DFT results

Compound  Symmetry  Method  Result
monoclinic BaCuNiF7  C2  r2SCAN+U shifted to the HSE06 gap  calculated absorption onset energy minus bandgap 0.02 eV; direct-transition absorption onset at α = 10 × 10⁴ cm⁻¹ 2.05 eV; coefficient of direct absorption for 589 nm light 11 per μm; ideal PCE at 0.5 μm absorber thickness (direct transitions only) 22.8 %
monoclinic Rb2AuAsS4  P21/m  r2SCAN+rVV10  energy offset between the first and second valence bands 0.40 eV
triclinic C10H7F2MnO2  P-1  HSE06  calculated E_gap 4.68 eV
monoclinic C14H8Cl2N4O2  C2/m  r2SCAN+rVV10  hole mass 4° off the a-axis 35 m_0